Q: What does r2SCAN give for cubic cobalt aluminide in Pm-3m (under a constant hydrostatic pressure of 8 GPa, in tension along [111], other stresses relaxed, stress and strain counted from the hydrostatic state) (remark: run without spin, though a magnetic state lies lower at the highest stress)?
A: The bond distance r_Co–Al (bond with the largest elongation, ε_tensile = 12.5%) is 2.714 Å, the bond distance r_Co–Al (bond with the largest elongation, ε_tensile = 15%) is 2.774 Å, the bond distance r_Co–Al (bond with the largest elongation, ε_tensile = 17.5%) is 2.834 Å, the bond distance r_Co–Al (bond with the largest elongation, ε_tensile = 20%) is 2.895 Å, the bond distance r_Co–Al (bond with the largest elongation, ε_tensile = 22.5%) is 2.955 Å and the bond distance r_Co–Al (bond with the largest elongation, ε_tensile = 25%) is 3.015 Å.